With scalar-relativistic PBE0, we obtain for an isolated pair of neutral Mg and Os atoms (lowest electronic state found, relative to the separate atoms) (remark: not checked against measurements) an E_int at R = 0.25 Å of 8629.1 eV, an E_int at R = 0.3 Å of 5490.9 eV, an E_int at R = 0.35 Å of 3674.4 eV, an E_int at R = 0.4 Å of 2559.7 eV, an E_int at R = 0.45 Å of 1830.2 eV and an E_int at R = 0.5 Å of 1326.8 eV.
With B2GP-PLYP-D3(BJ)//ωB97X-D3(BJ), we obtain for the gas-phase dissociative electron attachment e⁻ + InMe3(PMe3) → InMe2(PMe3) + CH3⁻ (remark: not checked against measurements) a thermochemical threshold at 0 K of 2.80 eV.
Calculations on calcium at the tin position in ordered inverse spinel Zn₂SnO₄ [No. 91] with DD-RSH-CAM (remark: a charge may not be stable; the host's gap may be too wide) yield a (+/0) charge transition level above the VBM of 2.40 eV, a (+/0) charge transition level below the CBM of 2.37 eV, a (0/-) charge transition level above the VBM of 2.52 eV, a (0/-) charge transition level below the CBM of 2.26 eV, a (-/2-) charge transition level above the VBM of 2.58 eV and a (-/2-) charge transition level below the CBM of 2.20 eV.
Calculations on a Zn atom (neighbours O at 1.94, 2.00 and 2.03 Å; nearest metal Zn at 2.84 Å; 1.81 Å from the defect) with the most spin in its sphere at an O vacancy (charge +1; the missing O was bonded to 4 Zn; nearest metals Zn at 1.8 Å, Zn at 2.1 Å, Zn at 2.7 Å, Zn at 2.8 Å and Ga at 3.5 Å) in In-Ga-Zn oxide (amorphous, 1:3:6 metal atomic ratio) with HSE06 on r2SCAN geometries (remark: a learned potential made the glass; this form is never the stable one in HSE06) yield a s-like net spin within the atom's PAW radius of 0.085 electrons, a p-projected spin density integrated over the atomic PAW sphere of 0.062 electrons and an atomic d spin population ρ_d within the PAW radius of -0.002 electrons.
With PBEsol on HSE06 geometries, we obtain for boron at the silicon position neighboring magnesium at the silicon position in alpha-quartz SiO₂ [No. 154] (charge -2, spin 1/2, about C1 symmetry, nucleus: Si with 4 O at 1.59 to 1.64 Å, 3.73 Å from the atom with the most spin) (remark: the isotropic part lacks core polarization) an isotropic part of the ²⁹Si hyperfine tensor of 0.49 MHz and a b(²⁹Si) (A∥ = a + 2b) of -0.28 MHz.
Calculations on the band of the antisymmetric deformation of SiH3 bonded to Si (2 modes per cell) at the reacting site after the step Si2H6(g) → Si2H5* + H* (at two bonded surface atoms (bare Si and bare Si)) on otherwise H-terminated Si(110) (1.3 nm² cell) with GGA-PBEsol (remark: not checked against measurements; the product may have lower forms) yield an IR intensity per cell with the field normal to the surface of 39 km/mol.
Calculations on the gas-phase dissociation TeH(vinyl)⁻ → TeH + C2H3⁻ with ωB97M-V//ωB97X-D3(BJ) (remark: not checked against measurements; the ion is at best metastable) yield a dissociation energy at 0 K of 1.53 eV.
Calculations on substitutional F on the O site at the (101)-oriented head-to-tail 90° domain wall of tetragonal PbTiO₃ (charge +1, defect at (0.5, 0, 0.5) of the non-polar parent's cell, one defect per 89 Å² of wall) with PBEsol on r2SCAN+rVV10 geometries (remark: not checked against measurements; a lower bound) yield a barrier to domain-wall motion in the defect-free reference, same wall area of 0.047 eV.
With ωB97M-V/C-PCM//B3LYP-D4, we obtain for HCl-mediated Ge–O bond scission in the GeO₂ model cluster Ge(OH)F₂-OGe(OH)₃ in water (3 further explicit waters, etchant at 1 mol/L, its parts already together, associative path) (remark: this method missed its lab check) a Gibbs energy ΔG at 25 °C of the third intermediate (an adduct) referenced to infinitely separated reactants of -1.9 kJ mol⁻¹, a G_rel of the 4th TS (Ge–O bond-breaking step, 25 °C, separated reactants as reference) of 7.9 kJ mol⁻¹ and a G_rel of the product complex (25 °C, reference: infinitely separated reactants) of 10.9 kJ mol⁻¹.
Calculations on MoF₆ adsorbed at the fluorinated (0001) face of α-Al₂O₃, 15.3 bridging F per square nanometre (coverage 0.73 per nm², intact) with ωB97M-V//r2SCAN+rVV10 (remark: not checked against measurements) yield an adsorbate binding energy E_b (more negative = stronger binding) of -0.26 eV.
Calculations on the isolated neutral B–P diatomic system (lowest electronic state found, relative to the separate atoms) with scalar-relativistic Hartree-Fock (remark: not checked against measurements) yield an E_int at R = 1.3 Å of 3.966 eV, an E_int at R = 1.4 Å of 0.976 eV and an E_int at R = 1.5 Å of -0.722 eV.
Calculations on K_i in amorphous Ga₂O₃ (Fermi level at mid-gap) with DD-PBE0 on r2SCAN geometries (remark: not checked against measurements; a learned potential made the glass) yield a lowest-energy charge state of 1 e.
With PBE0-D3(BJ)//ωB97X-D3(BJ), we obtain for the gas-phase dissociative ionization e⁻ + Mg(NH2)(OiPr) → Mg(NH2)⁺ + OiPr + 2 e⁻ (remark: not checked against measurements) a thermochemical threshold at 0 K of 11.09 eV.
With r²SCAN, we obtain for an O vacancy holding one H (charge 0; as H on metal; the missing O was bonded to 1 In, 1 Ga and 1 Zn; nearest metals Ga at 1.8 Å, Zn at 2.1 Å, In at 2.5 Å, Zn at 2.7 Å and Zn at 3.2 Å) in glassy InGaZnO₄ (remark: not checked against measurements; a learned potential made the glass; it may ionize in a larger cell; this form is never the stable one in HSE06) an overall ESR hyperfine broadening from In, Ga and H nuclei (standard deviation σ) of 587.7 mT, a square root of the second central moment of the full EPR spectrum due to In, Ga and H hyperfine interactions without the nucleus contributing most of 28.8 mT and an unpaired-spin participation ratio relative to the cell size (about 170 atoms) of 0.040.
Calculations on the etch step (*Si)2(*SiH)GeH + H2O2(g) → (*Si)2GeH(OH) + *SiH(OH) (H2O2 breaking the Ge-Si dimer bond) on Si0.5Ge0.5(100)-(2×1), with one H on each dimer atom (at a site where one Ge atom starts bonded to H at 1.54, Si at 2.40, Si at 2.41, Si at 2.44 Å, 1.22 nm² cell) with rev-vdW-DF2//r2SCAN+rVV10 (remark: not checked against measurements; one random arrangement of the alloy) yield an E(product) − E(separated reactants) of -4.38 eV.
Calculations on the gas-phase reaction Hf(iBu)(OMe)3 → HfH(OMe)3 + Me2C=CH2 with transition-state theory on PBE0-D3(BJ) (remark: not checked against measurements) yield a common logarithm of the unimolecular rate coefficient in the high-pressure limit (s⁻¹), 200 °C of -1.7, a common logarithm of the unimolecular rate coefficient in the high-pressure limit (s⁻¹), 300 °C of 0.9 and a common logarithm of the unimolecular rate coefficient in the high-pressure limit (s⁻¹), 400 °C of 2.8.
Calculations on a Cl atom (bonded to Zr) of intact adsorbed ZrCl4 on bare NiSi(010), in the setting Pnma, whose b is the shortest axis (coverage 0.89 per nm²) with r2SCAN on r2SCAN+rVV10 geometries (remark: the thin slab distorts; the surface is metastable, as it has a lower form; a bond of the surface opens) yield a Bader effective charge of chlorine in the ground state of -0.64 e, a Bader charge on core-ionised Cl, counting the hole's positive charge of 0.00 e and an increase in the adsorbate's Bader electron population with the core hole (an overestimate of the charge transfer) of 0.62.
Calculations on Si on Hf's site in monoclinic HfO2 [P21/c] (charge -1, spin 1/2, about C1 symmetry, nucleus: O with 1 Si at 1.67 Å and 2 Hf at 2.11 to 2.19 Å, 1.67 Å from the atom with the most spin) with r2SCAN on HSE06 geometries yield a C_Q(¹⁷O) of -3.19 MHz and a net spin within the atom's Voronoi cell of 0.051 electrons.
With rev-vdW-DF2, we obtain for the reaction Ta((CH3)3CN)(N(CH3)2)3* → Ta(N(CH3)2)3* + (CH3)3CN* on Si-terminated TaSi2(10-12) (remark: this method missed its lab check) a barrier height from the adsorbed reactant to the transition state of 1.12 eV and an apparent activation barrier, referenced to the gas-phase reactant of -1.18 eV.
With r²SCAN, we obtain for the oxygen interstitial in GaN (gallium nitride) (net spin 1 μB at charge -1 and 0 μB at charge -2, in a metastable form at charge -1) (remark: one charge is never the lowest (negative U); such energies were too low in their lab check) a vertical transition energy for radiative electron capture, initial charge state -1 of 0.18 eV, a Franck-Condon photoionization energy for electron release from charge -2 of 1.64 eV, a vertical emission energy for radiative capture of a hole by the defect in charge state -2 of 0.72 eV and a vertical excitation energy from the VBM to the defect level, initial charge state -1 of 2.18 eV.
With transition-state theory on optB88-vdW//r2SCAN+rVV10, we obtain for the reaction BuCCH → C6H9* + H* (by C-H scission; BuCCH = 1-hexyne) on bare Mo(110) (1.12 nm² cell, gas at 10 Pa) (remark: r2SCAN+rVV10 missed its lab check on sticking probabilities) an Arrhenius E_a of the reaction from the adsorbed state at 250 °C of 1.00 eV, a log10 of the rate constant from the adsorbed state in s⁻¹ at 250 °C of 3.8, a log10 of the back-reaction rate constant in s⁻¹ at 250 °C of 2.7 and a log10 of the reactive sticking probability at 250 °C of 0.0.
With LAK on r2SCAN geometries, we obtain for ZnO:Nb (P63mc, [Nb] = 2.6×10²¹ cm⁻³, 6.25% of Zn sites) (periodic array of neutral dopants, at the undoped r2SCAN lattice, no spin-orbit coupling) (remark: not checked against measurements) a projection of the CBM state onto Nb of 2.3 % and a conduction-band-edge spin splitting ΔE_c (minority − majority) of 0.073 eV.
Calculations on the reaction B-N + NH3 → B-NH2 + H-N of one molecule with one B-N bond in amorphous sp² network of BN (at one 1.47 Å bond picked as typical, with the attacked B bonded to 3 N, and the leaving N to 3 B at angles of 110° and 122° to the bond) with transition-state theory on r2SCAN+rVV10 (remark: not checked against measurements; the glass is a bond-switching model; other bonds change too; may be several orders of magnitude too high; includes the molecule's move from another atom, where it may react more easily; the attacked bond doesn't fully break; no tunnelling or back reaction) yield a common logarithm of the rate constant in s⁻¹ at T = 25 °C, given a molecule neighboring the bond of -22.3.
With r2SCAN+rVV10//rev-vdW-DF2, we obtain for an adlayer of CO on Co(0001) (0.85 nm² cell) (remark: not checked against measurements; its magnetic state may differ from rev-vdW-DF2's) an average binding energy per adsorbate at 4.7 per nm², with negative meaning bound of -1.78 eV, an average binding energy per adsorbate at 7.1 per nm², with negative meaning bound of -1.74 eV, an average binding energy per adsorbate at 9.4 per nm², with negative meaning bound of -1.75 eV, an average binding energy per adsorbate at 10.6 per nm², with negative meaning bound of -1.63 eV, an average binding energy per adsorbate at 11.8 per nm², with negative meaning bound of -1.57 eV and an average binding energy per adsorbate at 14.1 per nm², with negative meaning bound of -1.42 eV.
With r2SCAN+rVV10, we obtain for the reaction HfCl4 → HfCl3* + Cl* at a full inhibitor layer of 2,2,6,6-tetramethyl-3,5-heptanedione (enol) (bound by Hthd → C11H19O2* + ½ H2; 1.9 per nm²) on clean (0001) surface of ruthenium (1.57 nm² cell) (remark: other bonds change too; the inhibitors move aside, over an unknown barrier) a Hf–Cl distance of the forming or breaking bond in the activated complex of 3.33 Å, a Hf–Ru distance of the forming or breaking bond in the activated complex of 3.28 Å and a Cl–Ru distance of the forming or breaking bond in the activated complex of 3.41 Å.
Calculations on (Sr, F) co-doped anatase TiO₂ (1 Sr_Ti + 2 F_O in 8 f.u.) (lowest arrangement found, stress-free, space group P-42m, the ideal anatase cell's axes a ≤ b) with LDA (remark: the same calculation in PBEsol on the r2SCAN+rVV10 structure missed its lab check) yield an a-axis high-frequency permittivity ε_∞ of 5.58, a high-frequency relative permittivity ε_∞ in the b direction of 5.58 and an ε^∞_cc of 5.29.
Calculations on Cu_i in amorphous Cu₅₀Ta₅₀ (relaxed from the largest voids, mean over sites) with r²SCAN (remark: this method missed its lab check; a learned potential made the glass; single hops understate the barrier to diffusion) yield a lowest single-hop migration barrier of 0.92 eV.
With transition-state theory on ωB97M(2)//PBE0-D3(BJ), we obtain for the gas-phase reaction SiH3(NHiPr) → SiH3(NH2) + propene (remark: not checked against measurements) a common logarithm of the unimolecular rate coefficient in the high-pressure limit (s⁻¹), 200 °C of -20.2, a common logarithm of the unimolecular rate coefficient in the high-pressure limit (s⁻¹), 300 °C of -14.3 and a common logarithm of the unimolecular rate coefficient in the high-pressure limit (s⁻¹), 400 °C of -10.2.
Calculations on Hf(NO3)4 adsorbed on clean (111) surface of copper (0.88 nm² cell) with RPBE//r2SCAN+rVV10 (remark: not checked against measurements; the adsorbed molecule has a nearly broken bond) yield an adsorption energy for molecular (undissociated) adsorption, negative if favourable of 1.42 eV.
With r2SCAN + Boltzmann transport with a constant mean free path, we obtain for cubic La-Pd-Zn compound La₆Pd₁₃Zn₄ [No. 229] (r2SCAN structure) (remark: this method missed its lab check) a 1/(e·abs(mean R_H)) at 295 K of 2.23 ×10²² cm⁻³ and a ratio of Hall mobility to mean free path (in nm) at 295 K of 1.01 cm²/Vs.
Calculations on an extra Sn atom in hydrogenated amorphous silicon carbonitride (SiCN:H) with 39% H (charge 0, mean over cells) with r²SCAN (remark: the glass is a bond-switching model; an electronic state is unsure) yield a Bader atomic charge of Sn at the TS of the hop of 0.44 e, a transition-state total magnetic moment for migration of 0.5 μ_B, a NN distance of Sn (migration transition state, TS) of 2.11 Å and a strain energy of the glass at the transition state of migration of 2.75 eV.
Calculations on a rutile (100) TiO₂/GeO₂ SL (1 and 3 cation planes in turn, stress-free) with r2SCAN+rVV10 (remark: not checked against measurements) yield a formation energy from 0.25 rutile TiO₂ and 0.75 rutile GeO₂ of 12.1 meV per formula unit.